When Bi₂SrBa₃S in Immm is calculated with PET-OMat-S (machine-learned potential) (remark: doubtful: the cell and its end members may not have kept one structure), the mixing enthalpy with respect to I4/mmm Sr₄Bi₂S and I4/mmm Ba₄Bi₂S is -30.40 meV/atom.
We ran r2SCAN+SOC on Bi₂Sr₃BaS in I4mm (remark: doubtful: the cell and its end members may not have kept one structure) and found that its mixing enthalpy with respect to I4/mmm Sr₄Bi₂S and I4/mmm Ba₄Bi₂S is -39.37 meV/atom.